formula & symmetry & theory & r2SCAN phonon thermal conductivity κ_ph in the direction of best heat conduction at 300 K [W m-1 K-1] \\
\hline
BaTiSi3O9 & P-6c2, No. 188 & r2SCAN & 4.42 \\
Zn2SiTe4 & I-42m, No. 121 & r2SCAN & 6.95 \\
calcium aluminum oxide CaAl2O4 & P2_1/m, No. 11 & r2SCAN & 21.61 \\
double perovskite Ca2InSbO6 & - & r2SCAN & 5.28 \\
Sr2CaTeO6 & P2_1/c, No. 14 & r2SCAN & 2.93 \\
high-temperature BaGeO3 & - & r2SCAN & 1.96 \\
lanthanum gallium tin oxide La3Ga5SnO14 & P321, No. 150 & r2SCAN & 1.58 \\
yttrium aluminum oxide YAlO3 & Pnma, No. 62 & r2SCAN & 12.25 \\